First-principles data

Calculations on Ca10Al6Si13N30 (P1, #1) with r2SCAN meta-GGA yield a nearest neighbours (Si–N) of 1.64 Å, a nearest neighbours (Al–N) of 1.78 Å and a nearest neighbours (Ca–N) of 2.19 Å. Calculations on SnMo6S8 (R-3) with r2SCAN meta-GGA yield a nearest neighbours (Mo–S) of 2.40 Å and a nearest neighbours (Sn–S) of 2.76 Å. Calculations on MgCoSn2 (Cmcm, #63) with r2SCAN meta-GGA yield a nearest neighbours (Co–Sn) of 2.63 Å and a nearest neighbours (Mg–Co) of 2.79 Å. With r2SCAN meta-GGA, we obtain for CoPd5As (P4/mmm, #123) a nearest neighbours (Pd–As) of 2.49 Å, a nearest neighbours (Co–Pd) of 2.75 Å and a nearest neighbours (Pd–Pd) of 2.75 Å. Calculations on RbCo2O4 (Pmmn) with r²SCAN+U yield a nearest neighbours (Co–O) of 1.87 Å and a nearest neighbours (Rb–O) of 2.73 Å. Calculations on InTi2Cl8 (C2/m, #12) with r²SCAN+U+rVV10 yield a nearest neighbours (Ti–Cl) of 2.21 Å and a nearest neighbours (In–Cl) of 3.11 Å. With r2SCAN meta-GGA, we obtain for MgRhGa2 (P21/c) a nearest neighbours (Rh–Ga) of 2.48 Å and a nearest neighbours (Mg–Rh) of 2.74 Å. Calculations on Be(NH3)2Cl2 (P21/c) with r²SCAN+rVV10 yield a nearest neighbours (N–H) of 1.02 Å, a nearest neighbours (Be–N) of 1.71 Å and a nearest neighbours (Be–Cl) of 2.03 Å.